Mg(10-11)/YF₃(010) stack by r²SCAN+rVV10 with HSE06 band edges (remark: this method failed a lab check: a barrier's change between two metals on one substrate) -> electron barrier 2.47 eV, hole barrier 7.85 eV
film of Ag(100) on Lu₂Si₂O₇(110) by r²SCAN+rVV10 -> shortest distance across 2.49 Å, interface dipole 0.470 eV
Ga₄SnO₈ (#12) by r²SCAN -> magnetic moment 0.00 μB per atom
film of ZnSnP₂(110) on Cu₃NbSe₄(110) by r²SCAN+rVV10 -> work of separation 0.869 J/m², shortest distance across 2.19 Å, interface dipole 0.268 eV
film of ScSi(111) on Mo(110) by r²SCAN+rVV10 -> work of separation 4.08 J/m², shortest distance across 2.51 Å, contact potential -0.525 eV
Fm-3m ZrO2(111) on R-3m GeSb2Te4(0001) by r²SCAN+rVV10 with HSE06 band edges -> valence offset (film less substrate) -2.92 eV, conduction offset (film less substrate) 1.84 eV
KTa0.75Sb0.25O3/KNbO3 on PrScO3(001) by a dielectric-dependent hybrid with spin–orbit coupling (remark: this method failed a lab check: barrier for electrons) -> electron barrier from the first layer into the second -0.826 eV
2D heterostructure Bi₂Te₂S/GaSe by r²SCAN+rVV10 -> binding energy 12.9 meV/Å², spacing 3.61 Å, interface dipole 0.0450 eV
film of CdTe(110) on SiC₂N₄(110) by r²SCAN+rVV10 -> work of separation 0.301 J/m², shortest distance across 2.24 Å, interface dipole -0.00365 eV
P63/mmc Ru(10-11) on Pm-3m TbHg(100), fit 2 by r²SCAN+rVV10 -> work of separation 4.15 J/m², shortest distance across 2.61 Å, contact potential 1.63 eV
Ta₂GaC(0001)/ZnSe(110) stack by r²SCAN+rVV10 with HSE06 band edges (remark: this method failed a lab check: a barrier's change between two metals on one substrate) -> electron barrier 0.191 eV, hole barrier 2.15 eV
Fe₃Pd₄ (#12) by r²SCAN -> volume 13.9 Å³ per atom